Calculated properties

| crystal | symmetry | case | functional | result |
|---|---|---|---|---|
| Mg6In2N | P4/mmm | - | DFT-r2SCAN | lattice constant a 4.385 Å; lattice constant c 8.941 Å; D_calc 3.762 g cm⁻³; nearest-neighbor distance averaged over all atoms 2.547 Å |
| AlBP2 | P3m1 | at 6 GPa | DFT-r2SCAN | lattice constant a 3.442 Å; lattice constant c 5.917 Å; D_calc 2.728 g cm⁻³; nearest-neighbor distance averaged over all atoms 2.058 Å; shortest Al–neighbor distance in the first coordination shell 2.232 Å; longest Al bond length in the first coordination shell 2.334 Å |